Computed values

orthorhombic indium(II) sulfide (InS) in Pnnm, antimony replacing sulfur, 1 in 16 / PET-OMAD-S (machine-learned potential) (remark: doubtful: it relaxed to a cell whose proportions differ from the given one's by over 8%) / substitution energy E_sub 1.81 eV
TaNi5 in C2/m, (110) surface, 12.8 Å film / MACE-MPA-0 (machine-learned potential) / surface energy γ 2.63 J m⁻²
(100) orthorhombic YCoGe2 surface in Cmcm, 10.2 Å film / HSE06 / work function 4.14 eV
(100) orthorhombic SrAuP surface in Immm, 6.4 Å film / r²SCAN / work function 3.57 eV
tetragonal Cd4HgSeTe4 in I-4 / SevenNet-l3i5 (machine-learned potential) / elastic constant C44 17.74 GPa / ν_VRH 0.346
Ti3ZnAl2 in P4/mmm / vdW-DF-cx / N(E) within ~0.2 eV of EF 0.932 states/eV per atom
(101) tetragonal Mg2Pt4Pd2B surface in I4/mmm, 18.6 Å film / v2-sregTM / calculated energy gap 0.00 eV
tetragonal Fe4Co3Pd in I4/mmm, nickel replacing cobalt (next to 4 Co and 8 Fe), 1 in 12 / r²SCAN (remark: doubtful: it relaxed to a cell whose proportions differ from the given one's by over 8%) / N(E) within ~0.4 eV of EF 0.644 states/eV per atom / spin polarization around the Fermi energy -59.11 % / total spin moment ms of the cell 71.22 Bohr magnetons / maximum atom-resolved spin moment 3.180 Bohr magnetons
(110) tetragonal Zr4Zn3Al surface in P4/mmm, 10.8 Å film / r²SCAN / work function 3.89 eV
Cu2SnCl6, two-dimensional (2D) nanosheet / r²SCAN / a 6.410 Å / separation of the outermost nuclei along the surface normal 2.870 Å
monoclinic LaGa3 in C2/m, tin replacing gallium (site 3 of 3), 1 in 24 / HSE06 / N(E) within ~0.4 eV of EF 0.243 states/eV per atom
HfZrTa2Se8 in C2/m, sheet, 2 layers / BEEF-vdW / work function 5.17 eV
triclinic MgPb3S3Se in P1, neutral vacancy on the magnesium sublattice, 32-atom cell, from the pure elements / PBEsol / formation energy 3.70 eV
D022 vanadium trialuminide / MACE-MPA-0 (machine-learned potential) / cell volume per atom 14.2 Å3/atom
Au2Bi3 in P63/mmc, In substituting for Au, 1 in 12 / PBEsol / N(E) within ~0.4 eV of EF 0.371 states/eV per atom
WIrRh2 in Amm2, Nb substituting for W (site 2 of 2), 1 in 8 / SCAN+rVV10 (remark: doubtful: it includes the strain energy of another functional's geometry) / substitution energy E_sub -1.40 eV
AlB2-type ZrB2 in P6/mmm, Ir substituting for Zr, 1 in 8 / PBEsol / N(E) within ~0.4 eV of EF 0.223 states/eV per atom
Co5NiGa6 in Cmmm, (010) surface, 12.0 Å film / SOGGA / magnetization M 0.00 μB per atom
Cr3FeB2 in Fmm2 / PBEsol / cell volume per atom 8.9 Å3/atom
triclinic HgVO3 in P-1 / rVV10 / calculated minimum direct band gap 2.050 eV
hexagonal SrIrO3 in P63mc / MACE-MPA-0 (machine-learned potential) / cell volume per atom 14.2 Å3/atom
monoclinic SrPt3P in C2/m, neutral platinum self-interstitial, 30-atom cell, from the pure elements / r²SCAN / formation energy 1.05 eV
δ-AuSn in P63/mmc, sodium replacing tin, 1 in 16 / r2SCAN+SOC (remark: doubtful) / substitution energy E_sub -0.45 eV
rhombohedral Zn3Si3WO12 in R3 / HSE06 / a 10.97 Å / cell parameter along the c axis 7.410 Å
InAlB2P4 in Pmm2 / HSE06 / calculated maximum bandgap in the neighbourhood of the Fermi energy 1.134 eV / calculated E_LUMO − E_HOMO 1.134 eV
Mg5Pt6In in Immm, (001) surface, 12.5 Å film / SevenNet-l3i5 (machine-learned potential) / surface energy γ 1.18 J m⁻²
W2IrRh in P4/mmm, (110) surface, 7.7 Å film / HSE06 / work function 4.75 eV
CaTl2Br4 in C2/m, (100) surface, 12.2 Å film / GAM (remark: doubtful: it includes the strain energy of another functional's geometry) / surface energy γ 0.11 J m⁻²
(100) tetragonal LaPd7As2 surface in I4/mmm, 8.3 Å film / HSE06 / N(E) within ~0.2 eV of EF 0.309 states/eV per atom
(101) tetragonal Nb5VW4 surface in P4/mmm, 6.3 Å film / HSE06 / N(E) within ~0.2 eV of EF 0.768 states/eV per atom
triclinic In6Ga2P3As5 in P1, neutral vacancy on the arsenic sublattice (site 2 of 5), 32-atom cell / optB88-vdW / calculated E_LUMO − E_HOMO 0.000 eV
(010) orthorhombic Pt6Ge3Si surface in Amm2, 5.2 Å film / HSE06 / N(E) within ~0.2 eV of EF 0.281 states/eV per atom